r²SCAN ΔSCF on HSE06 geometries run on a-Al₂O₃/a-In₃GaZn₂O₈ stack, In atom (bonded to 4 O at 1.98 to 2.20 Å; 3.3 Å from the defect's centre; 6.7 Å into the amorphous In3GaZn2O8 from the other interface) at an O vacancy (charge 0; 6.8 Å into the amorphous In3GaZn2O8 from the interface) in a stack (remark: atoms' shifts narrowly missed their lab check; one small model of the interface; includes a wider rearrangement of the stack; atoms move off their sites) finished: In 3d chemical shift from the average binding energy in the bulk-like region of the amorphous In₃GaZn₂O₈ in the absence of the defect = 0.11 eV
LAK ΔSCF on r²SCAN geometries run on amorphous 1:4:1 indium-gallium-zinc oxide, metal with a share of the trapped electrons at an O vacancy (charge 0) (remark: not checked against measurements; a learned potential made the glass; some sites may ionize in a larger cell; some sites include a lasting rearrangement of the glass) finished: average In 3d chemical shift at 10 indium sites from the mean indium binding energy in the defect-free film = -0.28 eV, In 3d BE shift vs. the defect-free film's In mean (lowest of 10 In sites) = -1.15 eV, maximum ΔEB(In 3d) over 10 In-occupied sites, referenced to the mean for In in the defect-free film = 0.14 eV, 1σ spread of the In 3d core-level binding-energy shift over 10 sites where that atom is In = 0.39 eV
LAK ΔSCF on r²SCAN geometries run on amorphous In-Zn oxide (In:Zn = 5:1), In atom (neighbours O at 2.10, 2.12, 2.16, 2.17, 2.18 and 2.37 Å; nearest metal Zn at 3.14 Å), defect-free, quenched sample 6 (remark: not checked against measurements; a learned potential made the glass) finished: In 3d core-level shift (CLS) from the mean In binding energy in the pristine film = -0.38 eV
HSE06 ΔSCF on r²SCAN geometries run on a-In-Ga-O (cation ratio In:Ga = 3:1), In atom (neighbours O at 2.07, 2.11, 2.16 and 2.20 Å; H at 1.79 Å; nearest metal In at 3.36 Å; 1.79 Å from the defect) at interstitial H (charge -1; as H on metal; nearest metals In at 1.8 Å, In at 1.9 Å, In at 3.0 Å, In at 3.1 Å and In at 3.1 Å) (remark: not checked against measurements; a learned potential made the glass; usually not the lowest form at this charge; without the cell's charged background, about 0.2 eV higher per unit of positive charge) finished: In 3d core-level shift (CLS) from the mean In binding energy in the pristine film = -0.06 eV
LAK ΔSCF on r²SCAN geometries run on a-In-Ga-O (cation ratio In:Ga = 1:5), metal with a share of the trapped electrons at interstitial H (charge -1; with two electrons trapped on metals) (remark: not checked against measurements; a learned potential made the glass; without the cell's charged background, about 0.2 eV higher per unit of positive charge; some sites may ionize in a larger cell; most sites include a lasting rearrangement of the glass; most sites are probably less stable than at charge +1) finished: average In 3d chemical shift at 23 indium sites from the mean indium binding energy in the defect-free film = -0.45 eV, In 3d BE shift vs. the defect-free film's In mean (lowest of 23 In sites) = -0.89 eV, maximum ΔEB(In 3d) over 23 In-occupied sites, referenced to the mean for In in the defect-free film = -0.08 eV, mean In 3d core-level binding-energy shift over the 3 sites bonded to 3 O (relative to the In mean in the defect-free film) = -0.48 eV, mean In 3d core-level binding-energy shift over the 16 sites bonded to 4 O (relative to the In mean in the defect-free film) = -0.47 eV, mean In 3d core-level binding-energy shift over the 4 sites bonded to 5 O (relative to the In mean in the defect-free film) = -0.34 eV
r²SCAN ΔSCF on HSE06 geometries run on a-Al₂O₃/a-InGaZnO₄ stack, In atom (bonded to 4 O at 2.03 to 2.17 Å; 3.7 Å from the defect's centre; 0.5 Å into the amorphous InGaZnO4 from the interface) at an O vacancy with added N (charge +5; 3.5 Å into the amorphous InGaZnO4 from the interface) in a stack (remark: atoms' shifts narrowly missed their lab check; one small model of the interface; includes a wider rearrangement of the stack; an unsure alignment; atoms move off their sites; the defect has rebonded away from its first site; a final state kept from drawing electrons into an empty level) finished: In 3d chemical shift from the average binding energy in the bulk-like region of the amorphous InGaZnO₄ in the absence of the defect = 1.68 eV
r²SCAN ΔSCF run on amorphous 10:1:1 indium-gallium-zinc oxide, In atom (with a share of the trapped electrons; neighbours O at 2.11, 2.15, 2.15 and 2.17 Å; nearest metal In at 2.99 Å; 1.99 Å from the defect) at an O vacancy holding one H (charge -1; as H on metal; the missing O was bonded to 4 In; nearest metals In at 2.0 Å, In at 2.0 Å, In at 2.5 Å, In at 2.5 Å and Zn at 3.4 Å) (remark: not checked against measurements; a learned potential made the glass; it may ionize in a larger cell; metals trap two of the electrons, and in HSE06 such forms are almost never as stable as charge +1; without the cell's charged background, about 0.2 eV higher per unit of positive charge) finished: In 3d core-level shift (CLS) from the mean In binding energy in the pristine film = -0.58 eV
r²SCAN ΔSCF run on InGaZnO₄ in the amorphous state, In atom (with a share of the trapped electrons; neighbours O at 2.14, 2.18 and 2.33 Å; nearest metal Zn at 2.70 Å; 1.86 Å from the defect) at an O vacancy holding one H (charge -1; as H on metal; the missing O was bonded to 1 In, 1 Ga and 1 Zn; nearest metals Zn at 1.7 Å, In at 1.9 Å, Ga at 2.3 Å, Ga at 2.6 Å and Ga at 3.1 Å) (remark: not checked against measurements; a learned potential made the glass; it may ionize in a larger cell; metals trap two of the electrons, and in HSE06 such forms are almost never as stable as charge +1; without the cell's charged background, about 0.2 eV higher per unit of positive charge) finished: In 3d core-level shift (CLS) from the mean In binding energy in the pristine film = -0.79 eV
HSE06 ΔSCF on r²SCAN geometries run on a-In-Ga-O (cation ratio In:Ga = 1:2), In atom (with a share of the trapped electrons; neighbours O at 2.18, 2.21, 2.25 and 2.56 Å; nearest metal In at 3.06 Å; 3.71 Å from the defect) at interstitial H (charge -1; as a hydroxyl; nearest metals Ga at 2.4 Å, In at 2.8 Å, Ga at 2.9 Å, Ga at 3.1 Å and Ga at 3.4 Å) (remark: not checked against measurements; a learned potential made the glass; metals trap two of the electrons, and in HSE06 such forms are almost never as stable as charge +1; without the cell's charged background, about 0.2 eV higher per unit of positive charge) finished: In 3d core-level shift (CLS) from the mean In binding energy in the pristine film = -0.52 eV
LAK ΔSCF on r²SCAN geometries run on amorphous 4:1:1 indium-gallium-zinc oxide, In atom (with a share of the trapped electrons; neighbours O at 2.08, 2.09, 2.15 and 2.22 Å; nearest metal In at 3.08 Å; 2.03 Å from the defect) at an O vacancy (charge 0; the missing O was bonded to 4 In; nearest metals In at 1.8 Å, In at 2.0 Å, In at 2.4 Å, In at 2.7 Å and In at 3.6 Å) (remark: not checked against measurements; a learned potential made the glass; it may ionize in a larger cell) finished: In 3d core-level shift (CLS) from the mean In binding energy in the pristine film = -0.31 eV
r²SCAN ΔSCF run on alpha-OSn, F_O-In_Sn associate, charge 0, atom: In with 3 O at 2.30 to 2.44 Å and 1 F at 2.51 Å, part of the defect (remark: such values missed their lab check, which had only other elements) finished: In 3d BE shift referenced to the indium-on-tin defect with charge -1 = 0.36 eV, In 3d initial-state CLS vs. In_Sn (q = -1) = 0.33 eV, final-state component of the In 3d CLS (vs. In_Sn with q = -1) = 0.03 eV
LAK ΔSCF on r²SCAN geometries run on amorphous In-Ga-Zn oxide (In:Ga:Zn = 1:2:1), In atom (with a share of the trapped electrons; neighbours O at 2.14, 2.20, 2.25, 2.26 and 2.27 Å; nearest metal Ga at 2.81 Å; 2.0 Å from the defect) at an O vacancy with one H 3.9 Å away (charge -1; as H on metal; the missing O was bonded to 1 In, 2 Ga and 1 Zn; the metals nearest to the vacant site are Ga at 1.8 Å, In at 2.0 Å, In at 2.2 Å, Zn at 2.5 Å and In at 3.2 Å) (remark: not checked against measurements; a learned potential made the glass; the structure isn't a minimum in HSE06; metals trap two of the electrons, and in HSE06 such forms are almost never as stable as charge +1; without the cell's charged background, about 0.2 eV higher per unit of positive charge) finished: In 3d core-level shift (CLS) from the mean In binding energy in the pristine film = -0.51 eV
LAK ΔSCF on r²SCAN geometries run on amorphous In-Zn oxide (In:Zn = 1:1), In atom (neighbours O at 2.12, 2.15, 2.15, 2.17 and 2.19 Å; nearest metal Zn at 3.26 Å), defect-free, quenched sample 7 (remark: not checked against measurements; a learned potential made the glass) finished: In 3d core-level shift (CLS) from the mean In binding energy in the pristine film = -0.15 eV
HSE06 ΔSCF on r²SCAN geometries run on a-In-Zn-O (cation ratio In:Zn = 2:1), In atom (neighbours O at 2.13, 2.15, 2.19 and 2.20 Å; H at 1.74 Å; nearest metal Zn at 3.15 Å; 1.74 Å from the defect) at an O vacancy holding two H (charge 0; as two H on metals; the missing O was bonded to 1 In and 2 Zn; nearest metals Zn at 2.0 Å, In at 2.1 Å, Zn at 2.3 Å, In at 3.4 Å and In at 3.4 Å) (remark: not checked against measurements; a learned potential made the glass) finished: In 3d core-level shift (CLS) from the mean In binding energy in the pristine film = 0.02 eV
PBEsol ΔSCF on HSE06 geometries run on amorphous HfO2 on amorphous InGaZnO4, In atom (bonded to 3 O at 2.11 to 2.25 Å and 1 Ga at 2.64 Å; 3.3 Å from the defect's centre; 6.2 Å into the amorphous InGaZnO4 from the other interface) at an O vacancy with added 2 H (charge +2; 5.1 Å into the amorphous InGaZnO4 from the interface) in a stack (remark: atoms' shifts narrowly missed their lab check; one small model of the interface; includes a wider rearrangement of the stack; the passivant doesn't stay bonded at the defect) finished: In 3d CLS vs. the same atom with the defect absent = 0.39 eV, In 3d ΔBE, initial-state part (with defect minus without, same atom) = 0.71 eV, final-state contribution to the In 3d core-level shift relative to the same atom without the defect = -0.32 eV
LAK ΔSCF on r²SCAN geometries run on amorphous In-Ga-Zn oxide (In:Ga:Zn = 3:1:1), In atom (with a share of the trapped electrons; neighbours O at 2.03, 2.10, 2.26 and 2.52 Å; nearest metal In at 2.85 Å; 1.89 Å from the defect) at an O vacancy (charge 0; the missing O was bonded to 4 In; nearest metals In at 1.8 Å, In at 1.9 Å, In at 2.3 Å, In at 2.8 Å and Zn at 3.8 Å) (remark: not checked against measurements; a learned potential made the glass; the structure isn't a minimum in HSE06; includes a lasting rearrangement of the glass) finished: In 3d core-level shift (CLS) from the mean In binding energy in the pristine film = -0.22 eV
LAK ΔSCF on r²SCAN geometries run on amorphous 1:3:2 indium-gallium-zinc oxide, nearest metal to an H on metal at interstitial H (charge -1) (remark: not checked against measurements; a learned potential made the glass; without the cell's charged background, about 0.2 eV higher per unit of positive charge; some sites include a lasting rearrangement of the glass; most sites probably have a lower form) finished: In 3d BE shift vs. the defect-free film's In mean (lowest of 5 In sites) = -0.57 eV, maximum ΔEB(In 3d) over 5 In-occupied sites, referenced to the mean for In in the defect-free film = 0.21 eV
HSE06 ΔSCF on r²SCAN geometries run on amorphous In-Zn oxide (In:Zn = 1:5), In atom (with a share of the trapped electrons; neighbours O at 2.11, 2.21, 2.21 and 2.57 Å; nearest metal Zn at 2.55 Å; 3.24 Å from the defect) at interstitial H (charge -1; as a hydroxyl; nearest metals Zn at 2.4 Å, Zn at 2.4 Å, Zn at 2.7 Å, Zn at 2.7 Å and Zn at 3.0 Å) (remark: not checked against measurements; a learned potential made the glass; it may ionize in a larger cell; metals trap two of the electrons, and in HSE06 such forms are almost never as stable as charge +1; includes a lasting rearrangement of the glass; without the cell's charged background, about 0.2 eV higher per unit of positive charge) finished: In 3d core-level shift (CLS) from the mean In binding energy in the pristine film = -0.42 eV
r²SCAN ΔSCF run on amorphous 2:3:1 indium-gallium-zinc oxide, In atom (neighbours O at 2.00, 2.11, 2.13, 2.30 and 2.36 Å; nearest metal Ga at 3.03 Å; 2.39 Å from the defect) at an O vacancy (charge +2; the missing O was bonded to 2 In and 2 Ga; nearest metals Ga at 2.2 Å, In at 2.4 Å, In at 2.5 Å, Ga at 3.0 Å and Ga at 3.3 Å) (remark: not checked against measurements; a learned potential made the glass; without the cell's charged background, about 0.2 eV higher per unit of positive charge) finished: In 3d core-level shift (CLS) from the mean In binding energy in the pristine film = 0.82 eV
LAK ΔSCF on r²SCAN geometries run on amorphous In-Ga-Zn oxide (In:Ga:Zn = 3:1:2), In atom (neighbours O at 2.14, 2.23, 2.24, 2.24 and 2.42 Å; H at 1.81 Å; nearest metal Zn at 3.01 Å; 1.8 Å from the defect) at an O vacancy with one H 2.1 Å away (charge -1; as H on metal; the missing O was bonded to 3 In; the metals nearest to the vacant site are In at 1.8 Å, In at 2.1 Å, In at 2.5 Å, In at 3.7 Å and In at 3.7 Å) (remark: not checked against measurements; a learned potential made the glass; the structure isn't a minimum in HSE06; it may ionize in a larger cell; metals trap two of the electrons, and in HSE06 such forms are almost never as stable as charge +1; without the cell's charged background, about 0.2 eV higher per unit of positive charge) finished: In 3d core-level shift (CLS) from the mean In binding energy in the pristine film = -0.11 eV
r²SCAN ΔSCF on HSE06 geometries run on a-SiO₂/a-InGaZnO₄ stack, In atom (bonded to 5 O at 2.04 to 2.37 Å; 2.9 Å from the defect's centre; 2.2 Å into the amorphous InGaZnO4 from the interface) at a Ga vacancy with added H (charge 0; 2.8 Å into the amorphous InGaZnO4 from the interface) in a stack (remark: atoms' shifts narrowly missed their lab check; one small model of the interface; includes a wider rearrangement of the stack) finished: In 3d CLS vs. the same atom with the defect absent = 0.72 eV
LAK ΔSCF on r²SCAN geometries run on amorphous 1:1:2 indium-gallium-zinc oxide, In atom (with a share of the trapped electrons; neighbours O at 2.15, 2.15, 2.22 and 2.31 Å; H at 2.37 Å; nearest metal Ga at 2.74 Å; 2.03 Å from the defect) at an O vacancy holding one H (charge -1; as H on metal; the missing O was bonded to 1 In, 1 Ga and 2 Zn; nearest metals In at 2.0 Å, Zn at 2.0 Å, Zn at 2.1 Å, Ga at 2.2 Å and Zn at 3.4 Å) (remark: not checked against measurements; a learned potential made the glass; metals trap two of the electrons, and in HSE06 such forms are almost never as stable as charge +1; without the cell's charged background, about 0.2 eV higher per unit of positive charge) finished: In 3d core-level shift (CLS) from the mean In binding energy in the pristine film = -0.24 eV
LAK ΔSCF on r²SCAN geometries run on amorphous 5:1:6 indium-gallium-zinc oxide, In atom (with a share of the trapped electrons; neighbours O at 2.17, 2.17, 2.18 and 2.48 Å; nearest metal Zn at 2.59 Å; 2.36 Å from the defect) at an O vacancy holding one H (charge -1; as H on metal; the missing O was bonded to 2 In and 2 Zn; nearest metals Zn at 2.0 Å, In at 2.0 Å, Zn at 2.2 Å, In at 2.4 Å and Zn at 3.1 Å) (remark: not checked against measurements; a learned potential made the glass; it may ionize in a larger cell; metals trap two of the electrons, and in HSE06 such forms are almost never as stable as charge +1; without the cell's charged background, about 0.2 eV higher per unit of positive charge) finished: In 3d core-level shift (CLS) from the mean In binding energy in the pristine film = -0.60 eV
HSE06 ΔSCF on r²SCAN geometries run on amorphous In-Zn oxide (In:Zn = 1:3), In atom (neighbours O at 2.05, 2.07, 2.17, 2.28, 2.35 and 2.47 Å; nearest metal Zn at 3.18 Å), defect-free, quenched sample 5 (remark: not checked against measurements; a learned potential made the glass) finished: In 3d core-level shift (CLS) from the mean In binding energy in the pristine film = -0.02 eV